DFT results

We ran PBEsol on HSE06 geometries on Mo on Si's site in 4H-SiC in P63mc (4H polytype, charge +1, spin 1/2, on the quasi-cubic site of Si, about Cs symmetry, nucleus: Mo with 4 C at 1.97 to 2.01 Å, part of the defect and with the most spin) (remark: not checked against measurements; a mean over unlike nuclei or directions) and found that its quadrupole coupling eQVzz/h of ⁹⁵Mo is -4.63 MHz.